Computed values

At the SevenNet-0 (machine-learned potential) level, trigonal Pb₂SnCs₃I₉ (space group P3̄m1) shows an E_form of -1.13 eV atom⁻¹.

According to PET-MAD-S 1.6 (machine-learned potential), tetragonal In₂TlSbS₄ (space group I4̄2m) has an E_form of -0.31 eV atom⁻¹.

At the PET-OMat-S (machine-learned potential) level, monoclinic Mo₃Nb₂ (space group C2/m) shows an E_form of -0.07 eV atom⁻¹.

According to PBE+D3(BJ), monoclinic ordered Ta₀.₇₅Nb₀.₂₅S₂ (space group C2/m) has an E_form of -1.14 eV atom⁻¹.

At the DFT (LDA) level, monoclinic TiSc₂SiO₇ (space group Cm) shows an E_form of -3.61 eV atom⁻¹.

At the DFT-PBEsol level, MgAgAs-type PtTiGe shows an E_form of -0.90 eV atom⁻¹.

At the DFT-PBE level, trigonal MoVN₂ (space group P3m1) (remark: doubtful: it includes the strain energy of another functional's geometry) shows an E_form of -0.73 eV atom⁻¹.

According to revPBE+D3, monoclinic ordered Mg₀.₂₅Cd₀.₂₅Zn₀.₅O (space group Pm) has an E_form of -1.64 eV atom⁻¹.

According to DFT-PBE, triclinic ordered Sn₀.₂₅Ge₀.₅Si₀.₂₅O₂ (space group P1̄) has an E_form of -1.65 eV atom⁻¹.

According to DFT-r2SCAN, orthorhombic NbTi₂CN₂ (space group Imm2) has an E_form of -1.50 eV atom⁻¹.

At the MACE-MPA-0 (machine-learned potential) level, SnGe2Si11C2 (space group Cm) shows an E_form of 0.24 eV atom⁻¹.

According to PET-OMat-S (machine-learned potential), monoclinic ordered Cd₀.₇₅Zn₀.₂₅Se (space group Pc) has an E_form of -0.64 eV atom⁻¹.

According to PET-OMat-S (machine-learned potential), trigonal EuGeN₂ (space group P3m1) has an E_form of -0.33 eV atom⁻¹.

At the WC level, a nanosheet of BiScSb₂Se₂Te₄ (remark: doubtful: it includes the strain energy of another functional's geometry) shows an E_form of -0.46 eV atom⁻¹.

At the revPBE level, B2 MnNi (space group Pm3̄m) (remark: doubtful: it includes the strain energy of another functional's geometry) shows an E_form of -0.09 eV atom⁻¹.

At the PET-MAD-S 1.6 (machine-learned potential) level, monoclinic AuGaS₃ (space group Cc) shows an E_form of -0.37 eV atom⁻¹.

At the DFT-PBEsol level, monoclinic ordered Al₀.₅Ga₀.₅P₀.₂₅As₀.₅Sb₀.₂₅ (space group P2) shows an E_form of -0.30 eV atom⁻¹.

According to DFT-r2SCAN, InGa2Al2As4P (space group Cm) (remark: doubtful: it includes the strain energy of another functional's geometry) has an E_form of -0.51 eV atom⁻¹.

At the vdW-DF2 level, a nanosheet of monoclinic ordered NbW₀.₅Mo₀.₅S₄ (space group Cm) (1-layer) (remark: doubtful: it includes the strain energy of another functional's geometry) shows an E_form of -0.93 eV atom⁻¹.

According to DFT (LDA), rhombohedral SnTiCd₂O₆ (space group R3) (remark: doubtful: it includes the strain energy of another functional's geometry) has an E_form of -2.13 eV atom⁻¹.

At the PBEsol+D3(BJ) level, a nanosheet of Bi₂TeSSe shows an E_form of -0.22 eV atom⁻¹.

At the DFT-PBEsol level, trigonal sodium selenite (Na₂SeO₃) (space group P321) (remark: doubtful) shows an E_form of -1.46 eV atom⁻¹. In the lab, Na2SeO3 (P21/c) shows a formation enthalpy of -958.6 kJ/mol (298 K).

At the PET-OMat-S+D3(BJ) (machine-learned potential) level, a sheet of MoSeTe (space group P63mc) (1 layer) shows an E_form of -0.34 eV atom⁻¹.

According to DFT-r2SCAN, orthorhombic ScMgB₄ (space group Immm) has an E_form of -0.54 eV atom⁻¹.

According to PET-MAD-S 1.6 (machine-learned potential), SrAgCuSi (space group R3m) has an E_form of -0.23 eV atom⁻¹.

At the DFT (LDA) level, monoclinic NbHfO₄ (space group P2₁/c) (remark: doubtful: it includes the strain energy of another functional's geometry) shows an E_form of -3.30 eV atom⁻¹.

At the DFT-PBEsol level, tetragonal ordered InAs₀.₈Sb₀.₂ (space group I4̄m2) shows an E_form of -0.16 eV atom⁻¹.

At the rev-vdW-DF2 level, a nanosheet of rhombohedral ZnSnSe₂ (space group R3m) (1-layer) (remark: doubtful: it includes the strain energy of another functional's geometry) shows an E_form of -0.34 eV atom⁻¹.

At the DFT-PBEsol level, orthorhombic AlCuTi₂ (space group Pmmm) shows an E_form of -0.24 eV atom⁻¹.

At the PET-OMAD-S (machine-learned potential) level, monoclinic Si₂GeP₄ (space group P2₁/m) shows an E_form of 0.12 eV atom⁻¹.

At the PBE+D3(BJ) level, monoclinic ordered Sb₂Se₁.₅Te₁.₅ (space group Pm) shows an E_form of -0.19 eV atom⁻¹.

At the DFT-r2SCAN level, monoclinic BiCdS₂Br (space group C2/m) shows an E_form of -0.75 eV atom⁻¹.